Calculated properties

According to r2SCAN+rVV10, Ag2 K1 Se4 Ta1 [Ama2, #40] has a formation energy relative to the convex hull of 18 meV per atom, a cohesive energy of 4.03 eV atom⁻¹, a ρ of 5.35 g/cm^3 and a heat of formation with spin-orbit effects included of -0.729 eV atom⁻¹.
According to r2SCAN+rVV10, Rb2PbTh2Te6 [C2/m] has a phonon cut-off frequency ν<sub>max</sub> of 158 cm^-1, a maximum longitudinal phonon frequency at the Gamma point of 158 cm^-1, a mean vibrational frequency of 83 cm^-1, a θ<sub>D</sub> (from mean phonon frequency) of 160 K, a width of the largest phonon bandgap of 0 cm^-1 and a zero-point energy of 15.5 meV per atom.
At the DFT (r2SCAN) level, Se1 Zn1 [R3m, #160] shows an average frequency weighted by the Zn partial VDOS of 147 cm^-1 and an average frequency weighted by the Se partial VDOS of 160 cm^-1.
According to DFT (r2SCAN), Ag1 F6 Fr2 [I4/mmm, #139] (remark: has imaginary modes) has a min. phonon freq. (imag. as negative) of -167 cm^-1, a phonon cut-off frequency ν<sub>max</sub> of 625 cm^-1 and a maximum longitudinal phonon frequency at the Gamma point of 625 cm^-1.
At the r2SCAN+SOC level, holes in Nb3 S5 [P1, #1] (remark: The undoped crystal's own electrons and holes change the coefficient by 10 μV/K or more up to 10²⁰ per cm³ at 300 K, up to 10²⁰ at 600 K and up to 10²⁰ at 900 K, and the second set's often at heavier doping and lower temperature too. Those values hang on the overlap, and on giving electrons and holes the same relaxation time. r2SCAN can close a real gap. HSE06 gives these bands no gap) shows a largest ratio of power factor to scattering time at 300 K of 2.8 ×10¹⁰ W/(m K² s), a largest ratio of power factor to scattering time at 600 K of 6.4 ×10¹⁰ W/(m K² s) and a largest ratio of power factor to scattering time at 900 K of 9.3 ×10¹⁰ W/(m K² s).
According to HSE06+SOC, holes in triclinic BiTaO<sub>4</sub> has a thermopower S with 1e+18 carriers/cm³ at 900 K of 708 uV/K, a thermopower S with 1e+19 carriers/cm³ at 900 K of 510 uV/K, a thermopower S with 1e+20 carriers/cm³ at 900 K of 312 uV/K and a thermopower S with 1e+21 carriers/cm³ at 900 K of 126 uV/K.
According to DFT (r2SCAN), Ag2 Al1 In1 O4 [P-3m1, #164] has an Ag RMS displacement per axis at 298 K of 0.098 Å, an In RMS displacement per axis at 298 K of 0.073 Å, an Al RMS displacement per axis at 298 K of 0.074 Å and an O RMS displacement per axis at 298 K of 0.079 Å.
According to DFT (r2SCAN), GaNbF6 [R-3] (remark: has imaginary modes) has a min. phonon freq. (imag. as negative) of -40 cm^-1, a phonon cut-off frequency ν<sub>max</sub> of 697 cm^-1 and a maximum longitudinal phonon frequency at the Gamma point of 696 cm^-1.
At the DFT (r2SCAN) level, CsY(SeO3)2 [Pa-3] shows a phonon cut-off frequency ν<sub>max</sub> of 869 cm^-1, a mean vibrational frequency of 313 cm^-1, a θ<sub>D</sub> (from mean phonon frequency) of 601 K, a width of the largest phonon bandgap of 251 cm^-1, a zero-point energy of 58.3 meV per atom and a specific heat c<sub>v</sub> at 298 K of 0.417 kJ/(kg K).
According to r2SCAN+rVV10, FrCmCl<sub>4</sub> [P-1, #2] has an average on-site force constant of Fr of 31 N/m, a mean on-site interatomic force constant (IFC) for curium of 149 N/m and an average on-site force constant of Cl of 60 N/m.
At the r2SCAN+SOC level, CdBeTe2 [Pmn21] shows a Seebeck coefficient α at 900 K without doping of -206 uV/K.
At the HSE06+SOC level, holes in K1 S2 Y1 [R-3m, #166] shows a thermopower S with 1e+18 carriers/cm³ at 600 K of 640 uV/K, a thermopower S with 1e+19 carriers/cm³ at 600 K of 442 uV/K, a thermopower S with 1e+20 carriers/cm³ at 600 K of 255 uV/K and a thermopower S with 1e+21 carriers/cm³ at 600 K of 104 uV/K.
According to DFT (r2SCAN), F5 Sb1 Sr1 [Pbcm, #57] (at 300 K) has a lattice thermal conductivity along the a axis of 0.78 W m-1 K-1, a lattice thermal conductivity κ<sub>l</sub> in the b direction of 0.85 W m-1 K-1 and a phonon thermal conductivity parallel to c of 1.2 W m-1 K-1.
According to DFT (r2SCAN), Cu4 In2 Sc1 Ti1 [P4/mmm, #123] has a plasma frequency along the a axis of 4.0 eV and an ω<sub>p</sub> (E ∥ c) of 4.2 eV.
According to r2SCAN+U, Li1 O8 U3 [Amm2, #38] (at 300 K) has a median speed of the phonons responsible for heat conduction along the easiest heat-flow direction of 3.6 km/s and a median relaxation time τ of the heat carriers in the direction of maximum thermal conductivity of 7.3 ps.
According to DFT (r2SCAN), wurtzite-stannite Cu<sub>2</sub>ZnSiSe<sub>4</sub> (remark: signs depend on the cell's orientation) has a second-order non-linear optical coefficient d33 of 43.1 pm/V, a second-order non-linear optical coefficient d32 of -10.4 pm/V and a second-order non-linear optical coefficient d31 of -2.08 pm/V.